{"formula": "Mo3N4", "sg": "R-3m, #166", "xc": "r2SCAN+rVV10", "magnetization M [Bohr magnetons per atom]": 0.00}
{"formula": "Ru3Rh2ZnSi4", "sg": "C2/m, #12", "xc": "r2SCAN", "magnetization M [Bohr magnetons per atom]": 0.00}
{"formula": "Sr16Ca8Ti23TeO72", "sg": "P1, #1", "xc": "r2SCAN", "magnetization M [Bohr magnetons per atom]": 0.00}
{"formula": "Mn3P", "sg": "I-4, #82", "xc": "r2SCAN", "remark": "the magnetic order is undecided", "magnetization M [Bohr magnetons per atom]": 0.00}
{"formula": "Cs2InBTe5", "sg": "P-1, #2", "xc": "r2SCAN+rVV10", "magnetization M [Bohr magnetons per atom]": 0.00}
{"formula": "LiTiO(AsO4) (lithium titanyl arsenate)", "sg": "P2_1/c, #14", "xc": "r2SCAN+rVV10", "magnetization M [Bohr magnetons per atom]": 0.00}
{"formula": "Ba2Ag2Te3", "sg": "R-3m, #166", "xc": "r2SCAN", "magnetization M [Bohr magnetons per atom]": 0.00}
{"formula": "Ba6Mg2Bi", "sg": "P-62m, #189", "xc": "r2SCAN+rVV10", "remark": "the magnetic order is undecided", "magnetization M [Bohr magnetons per atom]": 0.00}